Computed values

orthorhombic Ca2TiO4 in Pnma, No. 62, point defect Ti_i | r²SCAN with HSE06 band edges (remark: further charges may be stable) | transition level ε(3+/4+) measured from the VBM 2.35 eV | transition level ε(3+/4+) measured down from the CBM 3.49 eV | transition level ε(2+/3+) measured from the VBM 3.30 eV | transition level ε(2+/3+) measured down from the CBM 2.53 eV | transition level ε(+/2+) measured from the VBM 3.97 eV | transition level ε(+/2+) measured down from the CBM 1.86 eV
calcium ferrite-type magnesium aluminium oxide in Pnma, No. 62, point defect Li_Mg | HSE06 hybrid DFT (remark: further charges may be stable) | acceptor ionization energy (-/0) 0.62 eV | transition level ε(-/0) measured down from the CBM 6.51 eV